formula  symmetry  case  functional  Sb isomer shift relative to InSb [mm/s]  quadrupolar coupling constant at the Sb nucleus [mm/s]  EFG V$_{zz}$ (Sb) [×10²¹ V/m²]  asymmetry parameter of the electric field gradient at Sb
Y$_{6}$IrSb$_{2}$  No. 189  121Sb Mössbauer parameters  r²SCAN+rVV10  1.76  1.00  -2.28  0.00
Pd8CuSb2  Immm  121Sb Mössbauer spectrum  r2SCAN meta-GGA  1.90  1.19  -2.72  0.52